Formula	Symmetry	Case	Method	Remark	Result
Ba₂CuTeO₆	No. 139	(110) biaxial strain, ε_∥ = +3%, ε_⊥ = 0	DFT-PBEsol	-	magnetic moment 0.09 μB per atom
L11 NiCu	-	(0001) biaxial strain, ε_∥ = -3.6%, ε_⊥ = 0	DFT (LDA)	doubtful	magnetic moment 0.00 μB per atom
PbAs₂O₆	No. 162	-	DFT-PBEsol	-	bulk modulus 124 GPa
YGa₅N₆	No. 10	-	DFT-PBEsol	-	mean distance from the Ga site to its 6 nearest neighbours 2.153 Å